Simulation summary

We ran DFT (r2SCAN) on Ba2RhHO2 (Immm, no. 71) and found that its elastic shear modulus is 39 GPa and its modulus of elasticity is 102 GPa.
When LiBC (P63/mmc) is calculated with DFT (r2SCAN), the elastic shear modulus is 140 GPa and the modulus of elasticity is 324 GPa.
When TaMo4Ga (Cmmm, no. 65) is calculated with DFT (r2SCAN), the elastic shear modulus is 77 GPa and the modulus of elasticity is 208 GPa.
We ran DFT (r2SCAN) on MgZnAlO2(BO3) (P2/m, no. 10) and found that its elastic shear modulus is 90 GPa and its modulus of elasticity is 232 GPa.
We ran r2SCAN+U on HgMoO4 (P-1) and found that its elastic shear modulus is 28 GPa and its modulus of elasticity is 74 GPa.
We ran DFT (r2SCAN) on Hf7V9Si8 (P4mm, no. 99) and found that its elastic shear modulus is 64 GPa and its modulus of elasticity is 172 GPa.
We ran DFT (r2SCAN) on Ni3Pt2 (R-3m, no. 166) and found that its elastic shear modulus is 90 GPa and its modulus of elasticity is 238 GPa.
When Ta2Pd2C (P-3m1, no. 164) is calculated with DFT (r2SCAN), the elastic shear modulus is 53 GPa and the modulus of elasticity is 145 GPa.
We ran DFT (r2SCAN) on Ti4Al2Bi (P4/nmm) and found that its elastic shear modulus is 43 GPa and its modulus of elasticity is 112 GPa.
We ran DFT (r2SCAN) on Hf2Ta13Hg3 (Cmm2, no. 35) and found that its elastic shear modulus is 54 GPa and its modulus of elasticity is 144 GPa.
We ran DFT (r2SCAN) on Y2FeGaO6 (P31m, no. 157) and found that its elastic shear modulus is 77 GPa and its modulus of elasticity is 200 GPa.
We ran DFT (r2SCAN) on Hf2Ta4C5 (C2/m) and found that its elastic shear modulus is 174 GPa and its modulus of elasticity is 427 GPa.
When CuAlI4 (P-42c, no. 112) is calculated with r2SCAN+rVV10, the elastic shear modulus is 10 GPa and the modulus of elasticity is 25 GPa.
When LiTi6Nb12C15S6 (P-31m, no. 162) is calculated with DFT (r2SCAN), the elastic shear modulus is 81 GPa and the modulus of elasticity is 197 GPa.
We ran DFT (r2SCAN) on Zn2SeS (I-42d, no. 122) and found that its elastic shear modulus is 33 GPa and its modulus of elasticity is 85 GPa.
We ran DFT (r2SCAN) on CaGe38TcTe8Se32 (P1) and found that its elastic shear modulus is 13 GPa and its modulus of elasticity is 29 GPa.